First-principles data

When Zr3O (space group C2/m) is calculated with r2SCAN, the rigidity modulus is 37 GPa and the elastic modulus is 102 GPa.
We ran r2SCAN on Cu1 Pt5 (space group I4/mmm) and found that its rigidity modulus is 73 GPa and its elastic modulus is 200 GPa.